hexagonal GaB5N6 (P-62m, no. 189) by DFT-HSE06 (remark: doubtful: it includes the strain energy of another functional's geometry) -> mixing energy relative to BN and GaN in the P-6m2 structure 160.1 meV per atom
orthorhombic Ga2BN3 (Amm2, no. 38) by DFT (LDA) (remark: doubtful: it includes the strain energy of another functional's geometry) -> mixing energy relative to BN and GaN in the P-6m2 structure 66.74 meV per atom
orthorhombic GaB2N3 (Amm2, no. 38) by PET-MAD-S 1.6 (machine-learned potential) (remark: doubtful: it includes the strain energy of another functional's geometry) -> mixing energy relative to BN and GaN in the P-6m2 structure 94.69 meV per atom